{"formula": "Ba2HfO4 in the Ruddlesden-Popper structure", "case": "single-domain P42/ncm phase at 0 K, (001) thin film with +2% in-plane biaxial strain, axes as in the undistorted RP cell, a ≤ b, strain held fixed", "xc": "DFT-LDA", "remark": "not checked against measurements; functionals give different space groups", "mean static permittivity": 41.7, "static permittivity normal to the film": 17.0, "static permittivity along a": 54.1, "static permittivity along b": 54.1, "static permittivity along c": 17.0}
{"formula": "HF-covered Si(111):H (one H atop each top-layer Si atom, 3.5 adsorbed HF per nm²)", "case": "A = 1.15 nm² per surface cell", "xc": "r²SCAN+rVV10", "remark": "a rebuilt layer, which a real surface needn't reach; this method missed its lab check on level shifts", "shift of the vacuum level from the unmodified surface (against the potential deep in the slab) [eV]": 0.48}
{"formula": "electron-impact cracking of Co(CO)(NO) gas to Co(NO)⁺ + CO + 2e⁻", "xc": "r²SCAN-D4//ωB97X-D3(BJ)", "remark": "not checked against measurements", "thermochemical threshold energy at 0 K [eV]": 9.71}
{"formula": "amorphous InGaZnO4", "case": "O atom (bonded to 2 In, 1 Ga and 1 Zn; 3.20 Å from the defect) at an O vacancy (charge +2; the missing O was bonded to 1 Ga and 3 Zn; nearest metals Zn at 2.1 Å, Zn at 2.6 Å, Zn at 2.7 Å, Ga at 2.9 Å and In at 3.5 Å)", "xc": "HSE06 on r²SCAN geometries", "remark": "such values missed their lab check; a learned potential made the glass", "quadrupole coupling C_Q of ¹⁷O [MHz]": 2.53}
{"formula": "planar-constrained hexagonal h-AlN with 12.5% of the cations replaced by Ca and 12.5% by Ge", "case": "zero stress, one Al36Ca6Ge6N48 special quasirandom structure (SQS)", "xc": "HSE06 on r²SCAN+rVV10 geometries", "remark": "not checked against measurements", "highest filled level relative to the wurtzite phase's (aligned at the anions) [eV]": 0.41, "lowest empty level relative to the wurtzite phase's (aligned at the anions) [eV]": 0.31}
{"formula": "gas-phase dissociative electron attachment e⁻ + InMe(SiH3) → In(SiH3)⁻ + CH3", "xc": "CCSD(T)//ωB97X-D3(BJ)", "remark": "not checked against measurements", "thermochemical threshold energy at 0 K [eV]": 0.46}
{"formula": "an O vacancy near the interface of monoclinic HfO2(001) on amorphous SiO2", "case": "3.4 Å into the amorphous SiO2 from interface 1, at a site bonded to 2 Si", "xc": "HSE06 hybrid DFT", "remark": "one site in one model", "net spin moment (charge state -2) [μB]": 0.00, "shortest distance across the vacancy, Si-Si (charge state -2) [Å]": 6.57}
{"formula": "gaseous TiF2Cl", "case": "name: chlorodifluorotitanium", "xc": "B2GP-PLYP-D3(BJ)//ωB97X-D3(BJ)", "remark": "not checked against measurements; a ground state's spin is unsure", "adiabatic electron affinity [eV]": 1.38, "anion vertical detachment energy [eV]": 1.85}
{"formula": "reaction Co(Me-amd)2(g) + 6 SiH2Cl2(g) → CoSi2(s) + 2 CH3NC(CH3)NCH2(g) + 4 SiHCl3(g) + 5 H2(g)", "case": "Me-amd: N,N'-dimethylacetamidinate", "xc": "ωB97M(2) with measured sublimation enthalpies and rev-vdW-DF2's formation energy of the solid", "remark": "the same calculation in ωB97M-V missed its lab check", "reaction enthalpy at 298 K [eV]": -0.22}
{"formula": "N_O in amorphous Ga-Zn oxide (Ga:Zn = 5:1)", "case": "at an O site with original Ga–O bond lengths of 1.83, 1.84 and 1.92 Å", "xc": "HISS", "remark": "a learned potential made the glass; not checked against measurements, and a related check on crystals missed; one site in one model", "reaction energy of filling the O vacancy (negative if favourable) (from ½N2, charge 0 when empty and -1 when filled, Fermi level at the conduction band minimum) [eV]": -1.25, "reaction energy of filling the O vacancy (negative if favourable) (from ½N2, charge +2 when empty and -1 when filled, Fermi level at the conduction band minimum) [eV]": -4.72}
{"formula": "a Ti vacancy in a stack of monoclinic HfO2(010) between TiN(001) electrodes", "case": "in the electrode's outer plane at interface 1, at a site bonded to 5 N + 1 O, 9.4×10¹³ per cm²", "xc": "DFT (PBEsol)", "remark": "one site in one model; only its sign was checked against measurements", "shift of the electron barrier (positive if the effective work function rises) [eV]": 0.39}
{"formula": "surface reaction RhCl(CO)2(ads) + H(ads) → Rh(CO)2(ads) + HCl(ads) on Rh(111) bearing 11.9 preadsorbed H per nm²", "case": "lateral cell area: 1.01 nm²", "xc": "harmonic transition-state theory on rev-vdW-DF2", "remark": "this method missed its lab check on clean surfaces' barriers; no saddle was found on the path; may be too fast, as any rise to the separated fragments isn't counted", "log10 of the forward rate constant in s⁻¹ (200 °C, per site at unit coverages)": 0.8, "log10 of the forward rate constant in s⁻¹ (300 °C, per site at unit coverages)": 3.5, "log10 of the forward rate constant in s⁻¹ (400 °C, per site at unit coverages)": 5.5}
{"formula": "P6_3mc ZnO", "case": "(0001) film, -2% epitaxial strain", "xc": "r²SCAN+rVV10", "volume per cation site [Å³]": 22.95, "c/a ratio": 1.678, "mean internal parameter u": 0.3689, "mean in-plane stress (positive if tensile) [GPa]": -4.5}
{"formula": "clean (0001) surface of cobalt", "case": "surface Co atom (bonded to 9 Co, and to N and Si of the adsorbate; 0.2 Å above the adsorbate-free surface's top heavy atom; one of 2 alike) beside reacted SiH(NMe2)3 (split into C6H18N3Si (on Co) and H (on Co)), adsorbed at a surface density of 1.19 × 10¹⁴ per cm²", "xc": "r²SCAN ΔSCF on r²SCAN+rVV10 geometries", "remark": "its lab check passed, but had no case like this; other products may be lower; about the mean of a spin-split line", "core-level Co 2p3/2 binding-energy shift (relative to the substrate's own line) [eV]": 0.00, "initial-state part of the Co 2p3/2 shift (relative to the substrate's own line) [eV]": -0.10, "final-state (screening) part of the Co 2p3/2 shift (relative to the substrate's own line) [eV]": 0.10}
{"formula": "Cu substituting for Al at the coincidence interface of Al3Sc(111) with Ta-terminated WC-type TaN(0001)", "case": "one solute atom per 0.87 nm², matched at 1:4 surface cells, rotated by 0°, TaN strained by -1.6% and -1.6%", "xc": "RPBE", "remark": "not checked against measurements; an idealized interface, with no sites tried inside the TaN", "segregation energy from a substitutional site in bulk Al3Sc (negative if bound) (most stable site) [eV]": 0.29}
{"formula": "AlSb", "sg": "F-43m", "case": "Sn on Al's site", "xc": "r²SCAN+rVV10", "unpaired electrons (charge +1)": 0.0, "unpaired electrons (charge 0)": 1}
{"formula": "amorphous In-Ga mixed oxide with a molar In-to-Ga ratio of 3:1", "case": "O atom (bonded to 4 In at 2.18 to 2.33 Å), defect-free quenched configuration #1", "xc": "HSE06 on r²SCAN geometries", "remark": "such values missed their lab check; a learned potential made the glass", "quadrupole coupling C_Q of ¹⁷O [MHz]": 1.42}
{"formula": "an N vacancy with added 2 H near the interface of SiO2 on GaN(1-100)", "case": "0.5 Å into the GaN from interface 1", "xc": "r2SCAN meta-GGA", "remark": "one site in one model; the defect moves or rebonds away from this site; this method missed its lab check", "Si-H bond length (charge state +1) [Å]": 1.434, "harmonic Si-H stretch wavenumber (charge state +1) [cm-1]": 2545, "anharmonic Si-H stretch wavenumber (charge state +1) [cm-1]": 2500, "harmonic Si-D stretch wavenumber (charge state +1) [cm-1]": 1831, "anharmonic Si-D stretch wavenumber (charge state +1) [cm-1]": 1808}
{"formula": "surface step CHCHCHCHCHO* + O* → CHCCHCHCHO* + OH* on the (110) face of molybdenum", "xc": "harmonic transition-state theory on optB88-vdW//rev-vdW-DF2", "remark": "the same calculation in rev-vdW-DF2 missed its lab check on barriers", "log10 of the forward rate constant in s⁻¹ (200 °C, per site at unit coverages)": -3.5, "log10 of the forward rate constant in s⁻¹ (300 °C, per site at unit coverages)": -0.5, "log10 of the forward rate constant in s⁻¹ (400 °C, per site at unit coverages)": 1.6, "log10 of the backward rate constant in s⁻¹ (300 °C, per site at unit coverages)": 3.0}
{"formula": "zinc-blende AlP", "sg": "F-43m", "case": "As on Al's site", "xc": "r²SCAN with HSE06 band edges", "remark": "such peaks were too low in GaN", "emission peak if radiative (electron capture at charge +2) [eV]": 1.14}
{"formula": "Si0.5Ge0.5(100)-(2×1), with one H on each dimer atom", "case": "etch step H2O2(g) → H2O (near the surface, with no covalent bond to it) + O (on the site's own Ge and its neighbour Si), with the surface's Ge-Si (the named bond) parted (the first reaction of H2O2 near the Ge-Si dimer bond of (*Si)2(*SiH)GeH), at a site where one Si atom starts bonded to H at 1.49, Ge at 2.38, Ge at 2.39, Ge at 2.44 Å, 1.22 nm² cell", "xc": "RPBE//r²SCAN+rVV10", "remark": "r2SCAN+rVV10 missed its lab check on barriers; another bond may react more easily; one random arrangement of the alloy", "activation barrier (from the adsorbed state) [eV]": 0.65, "transition-state energy (relative to the separated reactants) [eV]": 0.75, "reverse barrier [eV]": 4.66, "overall barrier (largest rise from any state to a later one) [eV]": 0.75}
{"formula": "near-interface Si dangling bond (back bonds: 2 Si, 1 O) in HfO2 on Si(001)", "case": "0.4 Å into the Si from interface 1, the upper (001) face of Si against HfO2, total charge 0, reaction: Si• + H2 → Si-H + H", "xc": "LC-ωPBE", "remark": "one path at one site in one model; the released atom ends up bonded, not free; an end point may not be fully relaxed; the same calculation in HSE06 missed its lab check", "energy of the initial state relative to the neutral dangling bond alone and H2 in the gas [eV]": 0.22, "reaction energy from separated reactants to separated products [eV]": 0.81}
{"formula": "Al/F co-substituted polar orthorhombic ZrO2, Al at 3.12% of the cation sublattice and F at 1.56% of the anion sublattice", "case": "zero pressure, single Zr31AlO63F SQS realization, uniform (no nucleation or domain walls) switching through the tetragonal phase", "xc": "DFT-LDA", "remark": "the same calculation in r2SCAN+rVV10 missed its lab check; real films switch at far lower fields", "intrinsic coercive field from the path's steepest slope (forward) [MV/cm]": 10.1, "intrinsic coercive field from the path's steepest slope (backward) [MV/cm]": 10.9}
{"formula": "vanadium on Mo's site in free-standing monolayer 2H-MoTe2", "xc": "r²SCAN+rVV10", "remark": "not checked against measurements", "formation energy when neutral (from bcc V and bcc Mo) [eV]": 0.06}
{"formula": "tantalum nickel sulfide", "sg": "No. 63", "case": "r2SCAN-relaxed structure, a < b < c", "xc": "r2SCAN meta-GGA", "remark": "without dispersion, so weakly bound layers or chains may lie too far apart; its Fermi surface is small, so slight doping could change this greatly; it has a gap, or nearly one, in some functional, so may be no metal", "mean Fermi velocity [×10⁵ m/s]": 1.79}
{"formula": "bulk crystalline NiCl2", "sg": "R-3m", "case": "etch reaction NiCl2(s) + H(Me2amd)(g) → NiCl(Me2amd)(g) + HCl(g) (Me2amd = N,N'-dimethylacetamidinate)", "xc": "HSE06-D3(BJ)//r²SCAN+rVV10", "remark": "only r2SCAN+rVV10 has a lab check's verdict", "overall reaction energy per atom removed [eV]": 2.66}
{"formula": "aluminum", "sg": "No. 225", "case": "Ta solute atom at an Al lattice site, coherent TB on (111),", "xc": "r²SCAN (VASP)", "remark": "this method missed its lab check; the reference site may not be converged; no larger than its uncertainty", "change in the fault energy per 1% of sites (estimated for a dilute random solution) [mJ/m²]": 6.9}
{"formula": "bare copper(111)", "case": "reaction HfCp(NMe2)3 → Hf(C5H5)(NMe2)2* + NMe2* (HfCp(NMe2)3 = (cyclopentadienyl)tris(dimethylamido)hafnium) at a full inhibitor layer of butylamine (bound by BuNH2 → C4H10N* + ½ H2; 6.1 per nm²), slab cell with a surface area of 1.48 nm²", "xc": "rev-vdW-DF2//r²SCAN+rVV10", "remark": "not checked against measurements; a surface atom is drawn up, over an unknown barrier; an inhibitor lifts off the surface, over an unknown barrier; from a constrained structure, not a true saddle; includes a rearrangement of the surface", "transition-state energy (relative to the separated reactants) [eV]": 2.22, "activation barrier (from the adsorbed state) [eV]": 2.65, "shift of the transition-state energy by the inhibitor (inhibited less uninhibited surface, each at its best site) [eV]": 2.42}
{"formula": "beta-gallium oxide", "sg": "No. 12", "case": "lithium at the gallium position (Li_Ga), orientational average, q = -2 defects at 1x10^20 cm^-3 on fourfold (tetrahedral) Ga sites, ignoring scattering from mobile carriers", "xc": "r²SCAN + T-matrix and Boltzmann transport", "remark": "this method missed its lab check on dopants that give free carriers; the change in the bonds probably reaches beyond the atoms calculated", "lattice thermal conductivity at 300 K (with only the defect's mass change) [W/(m K)]": 17.8}
{"formula": "InNi2Lu2", "sg": "No. 65", "case": "r2SCAN-relaxed structure, c < a < b", "xc": "r2SCAN meta-GGA", "ballistic conductance per area (across the (001) plane) [×10¹⁵ S/m²]": 0.549, "ballistic conductance per area (across the (100) plane) [×10¹⁵ S/m²]": 0.630, "ballistic conductance per area (across the (010) plane) [×10¹⁵ S/m²]": 0.314, "ballistic conductance per area (across the (110) plane) [×10¹⁵ S/m²]": 0.624, "ballistic conductance per area (across the (101) plane) [×10¹⁵ S/m²]": 0.682, "ballistic conductance per area (across the (011) plane) [×10¹⁵ S/m²]": 0.554}
{"formula": "gas-phase dissociative ionization e⁻ + OsMe3 → OsMe2 + CH3⁺ + 2 e⁻", "xc": "CCSD(T)//ωB97X-D3(BJ)", "remark": "not checked against measurements", "thermochemical threshold energy at 0 K [eV]": 12.38}
{"formula": "amorphous Si3N4 with 4.3×10¹⁴ cm⁻² NH2 and 4.3×10¹⁴ cm⁻² NH", "case": "reaction [C2F3O2]* + HfCl4 → Cl* + [C2F3O2]HfCl3 at a full inhibitor layer of CF3COOH (bound by CF3COOH + NH2* → C2O2F3* + NH3; 3.4 per nm²), less one molecule per cell,, 1.16 nm² supercell, gas pressure 10 Pa", "xc": "transition-state theory on optB88-vdW//r²SCAN+rVV10", "remark": "not checked against measurements; its edge-sharing tetrahedra may be unusually reactive; one patch of a glass that a learned potential made; the slab has a lower form; with estimated vibrations", "log10 of the net rate per site in s⁻¹, ignoring competing reactions (150 °C)": -11.0, "log10 of the net rate per site in s⁻¹, ignoring competing reactions (250 °C)": -9.2, "log10 of the net rate per site in s⁻¹, ignoring competing reactions (350 °C)": -7.9}